{"formula": "Ti3Au2B4(0001) surface", "sg": "P-3m1, #164", "xc": "DFT-r2SCAN", "vacuum work function [eV]": 3.99}
{"formula": "Er6Cu2Al", "sg": "Immm", "case": "(010) surface", "xc": "DFT-r2SCAN", "vacuum work function [eV]": 3.11}